According to r²SCAN+rVV10//rev-vdW-DF2, O3 adsorbed on Cl-precovered Rh(111) with 4.0 Cl atoms per nm² (periodic surface cell of 1.01 square nanometres) (remark: the same calculation in rev-vdW-DF2 missed its lab check on clean surfaces; an adsorbed state may be short-lived; it may split as it lands; the slab's lower magnetic state isn't used) has a ΔE_ads (negative for stable adsorption) of -2.83 eV.

According to vdW-DF2, NH2 adsorbed on θ-TaN(0001) whose next N layer is fully replaced by NH (associative (non-dissociative) adsorption at 1.12 nm⁻²) (remark: not checked against measurements; an idealized termination; at best metastable, as a reacted form is lower in r2SCAN+rVV10; a bond of the surface opens) has a binding energy to the surface (negative if bound) of -0.50 eV.

According to RPBE//rev-vdW-DF2, cyclo[CH(CH2CH3)CH2CH2CH2CH2CH2]* on Ru(0001) (remark: the same calculation in rev-vdW-DF2 missed its lab check) has a ΔE_ads (negative for stable adsorption) of 0.57 eV and a formation energy with CH4(g) and H2(g) as reference states of 6.87 eV.

At the ωB97M-V//r²SCAN+rVV10 level, HfCl4 on clean amorphous InGaZnO4 (associative (non-dissociative) adsorption at 0.86 nm⁻²) (remark: not checked against measurements; one small patch, and a learned potential made the glass) shows a binding energy to the surface (negative if bound) of -3.97 eV.

At the rev-vdW-DF2//r²SCAN+rVV10 level, C2F4 adsorbed on hydroxylated α-Al2O3(0001), with 15.3 bridging OH per nm² (coverage 0.73 per nm², intact) (remark: not checked against measurements) shows a binding energy to the surface (negative if bound) of -0.37 eV.

At the RPBE//rev-vdW-DF2 level, SiH2I2 adsorbed on Mo/Si-terminated tetragonal MoSi2(110) (remark: the same calculation in rev-vdW-DF2 missed its lab check) shows a ΔE_ads (negative for stable adsorption) of -1.42 eV and a reaction energy to form it from the gases HI, SiH4 and H2 of -2.65 eV.

At the r²SCAN+rVV10 level, atomic O adsorbed on β-Si3N4(0001) with 6.0 Cl and 6.0 NH per nm² (coverage of 0.67 nm⁻²) (remark: not checked against measurements; at best metastable, as a reacted form is lower in r2SCAN+rVV10; a bond of the surface opens) shows a binding energy to the surface (negative if bound) of -2.22 eV and an adsorption energy relative to ½ O2 of 0.62 eV.

At the RPBE-D3//r²SCAN+rVV10 level, NF3 adsorbate on the (101) surface of α-cristobalite SiO2 bearing 2.4 Me3SiO– and 2.4 OH groups per nm² (associative (non-dissociative) adsorption at 0.61 nm⁻²) (remark: not checked against measurements; one of several forms of this termination; at best metastable, as a reacted form is lower in r2SCAN+rVV10) shows a binding energy to the surface (negative if bound) of -0.07 eV.

At the r²SCAN+rVV10 level, N2H4 adsorbed on hydroxylated wurtzite ZnO(10-10), with 3.0 terminal OH, 3.0 bridging OH and 3.0 H2O per nm² (coverage 0.75 per nm², intact) (remark: not checked against measurements) shows a binding energy to the surface (negative if bound) of -0.80 eV.

According to r²SCAN+rVV10, Zr(NEtMe)4 adsorbed on bare TiN(100) (coverage 0.56 per nm², intact) (remark: this method missed its lab check) has a binding energy to the surface (negative if bound) of -2.98 eV.

At the RPBE-D3//r²SCAN+rVV10 level, OH adsorbed on amorphous Si2N2O with 1.7 NH2, 3.4 OH and 3.4 NH per nm² (associative (non-dissociative) adsorption at 0.85 nm⁻²) (remark: not checked against measurements; one small patch, and a learned potential made the glass; the surface is metastable, as it has a lower form; a bond of the surface opens) shows a binding energy to the surface (negative if bound) of -2.22 eV.

According to r²SCAN+rVV10//rev-vdW-DF2, CH3Cl on the mixed aluminum/scandium-terminated Al3Sc (111) surface (remark: the same calculation in rev-vdW-DF2 missed its lab check) has a ΔE_ads (negative for stable adsorption) of -0.63 eV and a reaction energy to form it from the gases CH4, HCl and H2 of 0.31 eV.